Relaxed structures from a DFT study of ZnS (F-43m); in shear on (111) along [11-2]

They can include metastable forms, forms that only their symmetry keeps from distorting, and reference structures, such as a clean host or a free molecule. Many lattices were held, and may come from another functional.

The crystal (ZnS), relaxed in r2SCAN with its shear strain held at 1.4% and its other strains free:
{"group": "Cm", "cell": {"a": 6.574, "b": 3.822, "c": 3.835, "beta": 125.55}, "sites": [["S", "2a", 0.2503, 0.5, 0.2507], ["Zn", "2a", 0.4997, 0.5, 0.9993]]}

The crystal (ZnS), relaxed in r2SCAN with its shear strain held at 3.5% and its other strains free:
{"group": "Cm", "cell": {"a": 6.529, "b": 3.837, "c": 3.868, "beta": 126.02}, "sites": [["S", "2a", 0.2507, 0.5, 0.2514], ["Zn", "2a", 0.4993, 0.5, 0.9986]]}

The crystal (ZnS), relaxed in r2SCAN with its shear strain held at 7% and its other strains free:
{"group": "Cm", "cell": {"a": 6.463, "b": 3.861, "c": 3.924, "beta": 126.9}, "sites": [["S", "2a", 0.2515, 0.5, 0.2525], ["Zn", "2a", 0.4985, 0.5, 0.9975]]}

The crystal (ZnS), relaxed in r2SCAN with its shear strain held at 10.5% and its other strains free:
{"group": "Cm", "cell": {"a": 6.401, "b": 3.886, "c": 3.98, "beta": 127.85}, "sites": [["S", "2a", 0.2522, 0.5, 0.2534], ["Zn", "2a", 0.4978, 0.5, 0.9966]]}

The crystal (ZnS), relaxed in r2SCAN with its shear strain held at 14% and its other strains free:
{"group": "Cm", "cell": {"a": 6.344, "b": 3.911, "c": 4.035, "beta": 128.87}, "sites": [["S", "2a", 0.253, 0.5, 0.2543], ["Zn", "2a", 0.497, 0.5, 0.9957]]}

The crystal (ZnS), relaxed in r2SCAN with its shear strain held at 17.5% and its other strains free:
{"group": "Cm", "cell": {"a": 6.293, "b": 3.937, "c": 4.091, "beta": 129.94}, "sites": [["S", "2a", 0.2538, 0.5, 0.255], ["Zn", "2a", 0.4962, 0.5, 0.995]]}

The crystal (ZnS), relaxed in r2SCAN with its shear strain held at 21% and its other strains free:
{"group": "Cm", "cell": {"a": 6.246, "b": 3.963, "c": 4.145, "beta": 131.07}, "sites": [["S", "2a", 0.2546, 0.5, 0.2555], ["Zn", "2a", 0.4954, 0.5, 0.9945]]}

The crystal (ZnS), relaxed in r2SCAN with its shear strain held at 24.5% and its other strains free:
{"group": "Cm", "cell": {"a": 6.205, "b": 3.988, "c": 4.2, "beta": 132.23}, "sites": [["S", "2a", 0.2554, 0.5, 0.256], ["Zn", "2a", 0.4946, 0.5, 0.994]]}

The crystal (ZnS), relaxed in r2SCAN with its shear strain held at 28% and its other strains free:
{"group": "Cm", "cell": {"a": 6.168, "b": 4.011, "c": 4.255, "beta": 133.38}, "sites": [["S", "2a", 0.2563, 0.5, 0.2567], ["Zn", "2a", 0.4937, 0.5, 0.9933]]}

The crystal (ZnS), relaxed in r2SCAN with its shear strain held at 31.5% and its other strains free:
{"group": "Cm", "cell": {"a": 6.138, "b": 4.029, "c": 4.312, "beta": 134.56}, "sites": [["S", "2a", 0.2576, 0.5, 0.2578], ["Zn", "2a", 0.4924, 0.5, 0.9922]]}

The crystal (ZnS), relaxed in r2SCAN with its shear strain held at 35% and its other strains free:
{"group": "Cm", "cell": {"a": 6.103, "b": 4.044, "c": 4.268, "beta": 134.26}, "sites": [["S", "2a", 0.4999, 0, 0.7407], ["Zn", "2a", 0.0001, 0, 0.0093]]}

The crystal (ZnS), relaxed in r2SCAN with its shear strain held at 38.5% and its other strains free:
{"group": "Cm", "cell": {"a": 6.066, "b": 4.052, "c": 4.168, "beta": 133.05}, "sites": [["S", "2a", 0.4994, 0, 0.7382], ["Zn", "2a", 0.0006, 0, 0.0118]]}

The crystal (ZnS), relaxed in r2SCAN with its shear strain held at 42% and its other strains free:
{"group": "Cm", "cell": {"a": 6.038, "b": 4.051, "c": 4.076, "beta": 131.82}, "sites": [["S", "2a", 0.499, 0, 0.7351], ["Zn", "2a", 0.001, 0, 0.0149]]}

The crystal (ZnS), relaxed in r2SCAN with its shear strain held at 45.5% and its other strains free:
{"group": "Cm", "cell": {"a": 6.017, "b": 4.044, "c": 3.988, "beta": 130.59}, "sites": [["S", "2a", 0.4985, 0, 0.7314], ["Zn", "2a", 0.0015, 0, 0.0186]]}

The crystal (ZnS), relaxed in r2SCAN with its shear strain held at 49% and its other strains free:
{"group": "Cm", "cell": {"a": 6.007, "b": 4.027, "c": 3.908, "beta": 129.37}, "sites": [["S", "2a", 0.4983, 0, 0.727], ["Zn", "2a", 0.0017, 0, 0.023]]}

The crystal (ZnS), relaxed in r2SCAN with its shear strain held at 56% and its other strains free:
{"group": "Cm", "cell": {"a": 6.021, "b": 3.956, "c": 3.769, "beta": 127.04}, "sites": [["S", "2a", 0.4981, 0, 0.7137], ["Zn", "2a", 0.0019, 0, 0.0363]]}

The crystal (ZnS), relaxed in r2SCAN with its shear strain held at 59.5% and its other strains free:
{"group": "Cm", "cell": {"a": 6.049, "b": 3.89, "c": 3.707, "beta": 126.02}, "sites": [["S", "2a", 0.498, 0, 0.7024], ["Zn", "2a", 0.002, 0, 0.0476]]}

The crystal (ZnS), relaxed in r2SCAN with its shear strain held at 52.5% and its other strains free:
{"group": "Cm", "cell": {"a": 6.007, "b": 3.997, "c": 3.835, "beta": 128.17}, "sites": [["S", "2a", 0.4979, 0, 0.7208], ["Zn", "2a", 0.0021, 0, 0.0291]]}

The crystal (ZnS), relaxed in PBEsol with its shear strain held at 1.4% and its other strains free:
{"group": "Cm", "cell": {"a": 6.534, "b": 3.798, "c": 3.812, "beta": 125.55}, "sites": [["S", "2a", 0.2504, 0.5, 0.2508], ["Zn", "2a", 0.4996, 0.5, 0.9992]]}

The crystal (ZnS), relaxed in PBEsol with its shear strain held at 3.5% and its other strains free:
{"group": "Cm", "cell": {"a": 6.491, "b": 3.812, "c": 3.845, "beta": 126.03}, "sites": [["S", "2a", 0.2508, 0.5, 0.2515], ["Zn", "2a", 0.4992, 0.5, 0.9985]]}

The crystal (ZnS), relaxed in PBEsol with its shear strain held at 7% and its other strains free:
{"group": "Cm", "cell": {"a": 6.424, "b": 3.836, "c": 3.9, "beta": 126.9}, "sites": [["S", "2a", 0.2516, 0.5, 0.2526], ["Zn", "2a", 0.4984, 0.5, 0.9974]]}

The crystal (ZnS), relaxed in PBEsol with its shear strain held at 10.5% and its other strains free:
{"group": "Cm", "cell": {"a": 6.361, "b": 3.862, "c": 3.955, "beta": 127.85}, "sites": [["S", "2a", 0.2523, 0.5, 0.2535], ["Zn", "2a", 0.4977, 0.5, 0.9965]]}

The crystal (ZnS), relaxed in PBEsol with its shear strain held at 14% and its other strains free:
{"group": "Cm", "cell": {"a": 6.304, "b": 3.887, "c": 4.01, "beta": 128.87}, "sites": [["S", "2a", 0.2531, 0.5, 0.2544], ["Zn", "2a", 0.4969, 0.5, 0.9956]]}

The crystal (ZnS), relaxed in PBEsol with its shear strain held at 17.5% and its other strains free:
{"group": "Cm", "cell": {"a": 6.252, "b": 3.914, "c": 4.064, "beta": 129.95}, "sites": [["S", "2a", 0.2539, 0.5, 0.255], ["Zn", "2a", 0.4961, 0.5, 0.995]]}

The crystal (ZnS), relaxed in PBEsol with its shear strain held at 21% and its other strains free:
{"group": "Cm", "cell": {"a": 6.204, "b": 3.939, "c": 4.118, "beta": 131.06}, "sites": [["S", "2a", 0.2547, 0.5, 0.2557], ["Zn", "2a", 0.4953, 0.5, 0.9943]]}

The crystal (ZnS), relaxed in PBEsol with its shear strain held at 24.5% and its other strains free:
{"group": "Cm", "cell": {"a": 6.162, "b": 3.964, "c": 4.172, "beta": 132.22}, "sites": [["S", "2a", 0.2556, 0.5, 0.2563], ["Zn", "2a", 0.4944, 0.5, 0.9937]]}

The crystal (ZnS), relaxed in PBEsol with its shear strain held at 28% and its other strains free:
{"group": "Cm", "cell": {"a": 6.124, "b": 3.987, "c": 4.226, "beta": 133.39}, "sites": [["S", "2a", 0.2566, 0.5, 0.2571], ["Zn", "2a", 0.4934, 0.5, 0.9929]]}

The crystal (ZnS), relaxed in PBEsol with its shear strain held at 31.5% and its other strains free:
{"group": "Cm", "cell": {"a": 6.093, "b": 4.006, "c": 4.281, "beta": 134.56}, "sites": [["S", "2a", 0.2579, 0.5, 0.2581], ["Zn", "2a", 0.4921, 0.5, 0.9919]]}

The crystal (ZnS), relaxed in PBEsol with its shear strain held at 35% and its other strains free:
{"group": "Cm", "cell": {"a": 6.056, "b": 4.02, "c": 4.235, "beta": 134.23}, "sites": [["S", "2a", 0.4997, 0, 0.7401], ["Zn", "2a", 0.0003, 0, 0.0099]]}

The crystal (ZnS), relaxed in PBEsol with its shear strain held at 38.5% and its other strains free:
{"group": "Cm", "cell": {"a": 6.016, "b": 4.029, "c": 4.133, "beta": 133.01}, "sites": [["S", "2a", 0.4993, 0, 0.7375], ["Zn", "2a", 0.0007, 0, 0.0125]]}

The crystal (ZnS), relaxed in PBEsol with its shear strain held at 42% and its other strains free:
{"group": "Cm", "cell": {"a": 5.984, "b": 4.03, "c": 4.038, "beta": 131.78}, "sites": [["S", "2a", 0.4989, 0, 0.7342], ["Zn", "2a", 0.0011, 0, 0.0158]]}

The crystal (ZnS), relaxed in PBEsol with its shear strain held at 45.5% and its other strains free:
{"group": "Cm", "cell": {"a": 5.961, "b": 4.022, "c": 3.948, "beta": 130.54}, "sites": [["S", "2a", 0.4984, 0, 0.7301], ["Zn", "2a", 0.0016, 0, 0.0199]]}

The crystal (ZnS), relaxed in PBEsol with its shear strain held at 52.5% and its other strains free:
{"group": "Cm", "cell": {"a": 5.948, "b": 3.969, "c": 3.792, "beta": 128.13}, "sites": [["S", "2a", 0.4977, 0, 0.718], ["Zn", "2a", 0.0023, 0, 0.032]]}

The crystal (ZnS), relaxed in PBEsol with its shear strain held at 56% and its other strains free:
{"group": "Cm", "cell": {"a": 5.964, "b": 3.918, "c": 3.725, "beta": 127.02}, "sites": [["S", "2a", 0.4976, 0, 0.7088], ["Zn", "2a", 0.0024, 0, 0.0412]]}

The crystal (ZnS), relaxed in PBEsol with its shear strain held at 49% and its other strains free:
{"group": "Cm", "cell": {"a": 5.952, "b": 4.001, "c": 3.867, "beta": 129.34}, "sites": [["S", "2a", 0.4981, 0, 0.7247], ["Zn", "2a", 0.0019, 0, 0.0253]]}

The crystal (ZnS), relaxed in PBEsol with its shear strain held at 54.25% and its other strains free:
{"group": "Cm", "cell": {"a": 5.956, "b": 3.947, "c": 3.758, "beta": 127.58}, "sites": [["S", "2a", 0.4977, 0, 0.7138], ["Zn", "2a", 0.0023, 0, 0.0362]]}

The crystal (ZnS), relaxed in PBEsol with its shear strain held at 50.89% and its other strains free:
{"group": "Cm", "cell": {"a": 5.948, "b": 3.986, "c": 3.825, "beta": 128.68}, "sites": [["S", "2a", 0.4978, 0, 0.7213], ["Zn", "2a", 0.0022, 0, 0.0287]]}

The crystal (ZnS), relaxed in RPBE with the lattice free:
{"group": "F-43m", "cell": {"a": 5.513}, "sites": [["S", "4c", 0.25, 0.25, 0.25], ["Zn", "4a", 0, 0, 0]]}

The crystal (ZnS), relaxed in RPBE with its shear strain held at 1.4% and its other strains free:
{"group": "Cm", "cell": {"a": 6.722, "b": 3.908, "c": 3.921, "beta": 125.55}, "sites": [["S", "2a", 0.2502, 0.5, 0.2504], ["Zn", "2a", 0.4998, 0.5, 0.9996]]}

The crystal (ZnS), relaxed in RPBE with its shear strain held at 3.5% and its other strains free:
{"group": "Cm", "cell": {"a": 6.678, "b": 3.92, "c": 3.956, "beta": 126.01}, "sites": [["S", "2a", 0.2507, 0.5, 0.2513], ["Zn", "2a", 0.4993, 0.5, 0.9987]]}

The crystal (ZnS), relaxed in RPBE with its shear strain held at 7% and its other strains free:
{"group": "Cm", "cell": {"a": 6.611, "b": 3.943, "c": 4.014, "beta": 126.88}, "sites": [["S", "2a", 0.2514, 0.5, 0.2523], ["Zn", "2a", 0.4986, 0.5, 0.9977]]}

The crystal (ZnS), relaxed in RPBE with its shear strain held at 10.5% and its other strains free:
{"group": "Cm", "cell": {"a": 6.547, "b": 3.967, "c": 4.072, "beta": 127.81}, "sites": [["S", "2a", 0.252, 0.5, 0.2531], ["Zn", "2a", 0.498, 0.5, 0.9969]]}

The crystal (ZnS), relaxed in RPBE with its shear strain held at 14% and its other strains free:
{"group": "Cm", "cell": {"a": 6.492, "b": 3.992, "c": 4.13, "beta": 128.83}, "sites": [["S", "2a", 0.2526, 0.5, 0.2538], ["Zn", "2a", 0.4974, 0.5, 0.9962]]}

The crystal (ZnS), relaxed in RPBE with its shear strain held at 17.5% and its other strains free:
{"group": "Cm", "cell": {"a": 6.441, "b": 4.015, "c": 4.187, "beta": 129.9}, "sites": [["S", "2a", 0.2533, 0.5, 0.2543], ["Zn", "2a", 0.4967, 0.5, 0.9957]]}

The crystal (ZnS), relaxed in RPBE with its shear strain held at 21% and its other strains free:
{"group": "Cm", "cell": {"a": 6.396, "b": 4.038, "c": 4.245, "beta": 131.01}, "sites": [["S", "2a", 0.254, 0.5, 0.2549], ["Zn", "2a", 0.496, 0.5, 0.9951]]}

The crystal (ZnS), relaxed in RPBE with its shear strain held at 24.5% and its other strains free:
{"group": "Cm", "cell": {"a": 6.358, "b": 4.061, "c": 4.304, "beta": 132.16}, "sites": [["S", "2a", 0.2548, 0.5, 0.2554], ["Zn", "2a", 0.4952, 0.5, 0.9946]]}

The crystal (ZnS), relaxed in RPBE with its shear strain held at 28% and its other strains free:
{"group": "Cm", "cell": {"a": 6.326, "b": 4.08, "c": 4.363, "beta": 133.32}, "sites": [["S", "2a", 0.2557, 0.5, 0.2561], ["Zn", "2a", 0.4943, 0.5, 0.9939]]}

The crystal (ZnS), relaxed in RPBE with its shear strain held at 31.5% and its other strains free:
{"group": "Cm", "cell": {"a": 6.3, "b": 4.096, "c": 4.423, "beta": 134.51}, "sites": [["S", "2a", 0.2568, 0.5, 0.2569], ["Zn", "2a", 0.4932, 0.5, 0.9931]]}

The crystal (ZnS), relaxed in RPBE with its shear strain held at 35% and its other strains free:
{"group": "Cm", "cell": {"a": 6.268, "b": 4.108, "c": 4.388, "beta": 134.3}, "sites": [["S", "2a", 0.4998, 0, 0.7416], ["Zn", "2a", 0.0002, 0, 0.0084]]}

The crystal (ZnS), relaxed in RPBE with its shear strain held at 38.5% and its other strains free:
{"group": "Cm", "cell": {"a": 6.231, "b": 4.115, "c": 4.288, "beta": 133.08}, "sites": [["S", "2a", 0.4995, 0, 0.7396], ["Zn", "2a", 0.0005, 0, 0.0104]]}

The crystal (ZnS), relaxed in RPBE with its shear strain held at 42% and its other strains free:
{"group": "Cm", "cell": {"a": 6.203, "b": 4.116, "c": 4.194, "beta": 131.86}, "sites": [["S", "2a", 0.4992, 0, 0.7372], ["Zn", "2a", 0.0008, 0, 0.0128]]}

The crystal (ZnS), relaxed in RPBE with its shear strain held at 45.5% and its other strains free:
{"group": "Cm", "cell": {"a": 6.182, "b": 4.111, "c": 4.106, "beta": 130.61}, "sites": [["S", "2a", 0.4988, 0, 0.7343], ["Zn", "2a", 0.0012, 0, 0.0157]]}

The crystal (ZnS), relaxed in RPBE with its shear strain held at 49% and its other strains free:
{"group": "Cm", "cell": {"a": 6.167, "b": 4.097, "c": 4.023, "beta": 129.36}, "sites": [["S", "2a", 0.4985, 0, 0.731], ["Zn", "2a", 0.0015, 0, 0.019]]}

The crystal (ZnS), relaxed in RPBE with its shear strain held at 54.25% and its other strains free:
{"group": "Cm", "cell": {"a": 6.165, "b": 4.065, "c": 3.914, "beta": 127.51}, "sites": [["S", "2a", 0.4987, 0, 0.7249], ["Zn", "2a", 0.0013, 0, 0.0251]]}

The crystal (ZnS), relaxed in RPBE with its shear strain held at 55.13% and its other strains free:
{"group": "Cm", "cell": {"a": 6.167, "b": 4.057, "c": 3.896, "beta": 127.21}, "sites": [["S", "2a", 0.4989, 0, 0.7238], ["Zn", "2a", 0.0011, 0, 0.0262]]}

The crystal (ZnS), relaxed in RPBE with its shear strain held at 53.37% and its other strains free:
{"group": "Cm", "cell": {"a": 6.179, "b": 4.067, "c": 3.944, "beta": 127.87}, "sites": [["S", "2a", 0.0043, 0.5, 0.7322], ["Zn", "2a", 0.4957, 0.5, 0.0178]]}

The crystal (ZnS), relaxed in RPBE with its shear strain held at 51.18% and its other strains free:
{"group": "Cm", "cell": {"a": 6.165, "b": 4.085, "c": 3.977, "beta": 128.6}, "sites": [["S", "2a", 0.4986, 0, 0.7285], ["Zn", "2a", 0.0014, 0, 0.0215]]}

The crystal (ZnS), relaxed in RPBE with its shear strain held at 52.5% and its other strains free:
{"group": "Cm", "cell": {"a": 6.165, "b": 4.076, "c": 3.95, "beta": 128.13}, "sites": [["S", "2a", 0.0005, 0.5, 0.729], ["Zn", "2a", 0.4995, 0.5, 0.021]]}
